Mn3Co3AsSbP in P-6, under 7.5 GPa pressure by rev-vdW-DF2 => magnetic moment 1.04 μ_B/atom
ordered ReSe0.5Te1.5 in P3m1 by PBE+D3(BJ) => magnetic moment 0.18 μ_B/atom
ordered MnS0.5Te0.5 in R3m, +2.25% [0001]/[11-20] shear strain by revTPSS => magnetic moment 2.46 μ_B/atom
LaCoO2S in Pmm2 by LDA+U => magnetic moment 0.42 μ_B/atom
TiCrO2Cl2 in Pmm2 by r2SCAN+rVV10 => magnetic moment 0.67 μ_B/atom
Ta5CrC6 in C2/m by optB88-vdW => magnetic moment 0.17 μ_B/atom
NdIr3B2 in P6/mmm, uniaxial strain ∥ [11-20]: +1.2% by LDA => magnetic moment 0.55 μ_B/atom
Na2CuF4 in P21/c, uniaxial strain ∥ [010]: +3% by PBE => magnetic moment 0.14 μ_B/atom
SrCaRu2O6 in I-42m, +3% (100) biaxial strain by PBE => magnetic moment 0.40 μ_B/atom
LaBiRu2O6 in P4/mmm by PBEsol => magnetic moment 0.10 μ_B/atom
rocksalt MnS, -1.2% (001) biaxial strain by revPBE (remark: not the ground state) => magnetic moment 2.25 μ_B/atom
α′-CoFe by rSCAN => magnetic moment 2.41 μ_B/atom; vs expt.: saturation moment per atom = 2.35 μB (CsCl type (B2), atomically ordered)